## CdGeI$_4$ (Pm)
DFT (LDA) results
computed E$_g$ (direct): 2.161 eV

## (001)-oriented anatase IrO$_2$ surface, film thickness 12.1 Å
WC results
remark: doubtful: it includes the strain energy of another functional's geometry
specific surface energy: 1.44 J/m²